Simulation summary

monoclinic ZrO2, vacancy–C complex (VO–CO), charge -1, spin 1/2, on the O site with 4 Zr at a mean 2.21 Å and the O site with 3 Zr at a mean 2.09 Å, about C1 symmetry, nucleus: Zr with 7 O at 2.06 to 2.28 Å, 3.39 Å from the atom with the most spin / PBEsol on HSE06 geometries (remark: not checked against measurements) / e²qQ/h (⁹¹Zr) -24.4 MHz